First-principles data

We ran r²SCAN+rVV10 on Cr22VReO72 (space group #8) and found that its ΔHf is -1.67 eV atom⁻¹. When AcRhSi3 (space group #129) is calculated with DFT-r2SCAN, the ΔHf is -0.66 eV atom⁻¹. We ran DFT-r2SCAN on ThZr2 (space group #191) and found that its magnetization M is 0.00 μB/atom. We ran DFT-r2SCAN on Ni3IrN (space group #221) and found that its ΔHf is 0.18 eV atom⁻¹. When a stannite-type Cu2HgGeTe4(001) slab is calculated with RPBE, the Ead of H using RPBE is 1.12 eV, the ΔE_ads(CO) at the RPBE level is -0.43 eV and the DFT-RPBE adsorption energy of atomic hydrogen minus that of CO is 1.55 eV. When TiVMnFe (space group #216) is calculated with DFT-r2SCAN, the magnetization M is 0.27 μB/atom. We ran r²SCAN+rVV10 on B1 CaTe and found that its magnetization M is 0.00 μB/atom. We ran r²SCAN+rVV10 on Cs4Ag2VAsTe8 (space group #2) and found that its theoretical density is 5.11 g/cm³, its energy relative to competing phases is 54 meV/atom and its cohesive energy (E_coh) is 2.99 eV atom⁻¹. We ran DFT-r2SCAN on HfZrC2 (space group #123) (remark: 100% if the elements aren't told apart) and found that its Wulff area fraction of the main facet family is 67 %. When ZrNbGaGe3 (space group #5) is calculated with DFT-r2SCAN, the theoretical density is 7.61 g/cm³, the energy relative to competing phases is 89 meV/atom, the cohesive energy (E_coh) is 4.85 eV atom⁻¹ and the N(EF) is 0.30 per eV per atom. When TiCoBi (space group #216) is calculated with DFT-r2SCAN, the theoretical density is 9.78 g/cm³ and the cohesive energy (E_coh) is 4.17 eV atom⁻¹. We ran DFT-r2SCAN on LiCa3Zn(PO4)3 (space group #9) and found that its ΔHf is -2.83 eV atom⁻¹. When Ba7Ca16BeBr48 (space group #157) is calculated with r²SCAN0, the calculated Eg is 6.37 eV. When the (116) surface of VCr2 (space group I4/mmm) is calculated with DFT-r2SCAN, the surface energy γ is 2.87 J/m^2. When Pb2Te3 (space group C2/c) is calculated with r²SCAN+rVV10, the mean atomic volume is 34.2 Å³ per atom. When Mn4NiBi3 (space group #10) is calculated with DFT-r2SCAN, the ΔHf is 0.04 eV atom⁻¹. We ran DFT-r2SCAN on a TiTa3Pt8(011) slab (space group #38) and found that its surface energy γ is 2.16 J/m^2. When H at an interstitial site (H_i) in Li2Cd13Sn2Te16 (space group #111) is calculated with the study of a defect (r²SCAN+rVV10, against HSE06's band edges), the defect formation enthalpy at mid-gap EF under the growth conditions most favourable to the defect is 0.85 eV. When GeO2 (space group #12) is calculated with DFT-r2SCAN, the K0 is 84 GPa. Measurements on GeO2 (rutile, P42/mnm) find a bulk modulus of 257.6 GPa (ultrasonics). We ran DFT-HSE06 on ZnNiO2 (space group #166) and found that its mean atomic volume is 9.4 Å³ per atom. When CaMnSiO5 (space group #15) is calculated with PBE0, the max. atomic moment is 2.46 μ_B, the μ0M is 0.00 T and the energy change from FM to the most stable non-FM ordering is -30 meV per magnetic atom. We ran DFT-r2SCAN on YCuZn (space group #62) and found that its shear modulus is 18 GPa and its Young's modulus of elasticity is 51 GPa. When the (100) surface of BiZn6InSn4O6 (space group Pm) is calculated with r²SCAN+rVV10, the surface energy γ is 0.41 J/m^2. When Gd2GeO5 (space group #14) is calculated with r²SCAN+rVV10, the mean atomic volume is 13.5 Å³ per atom.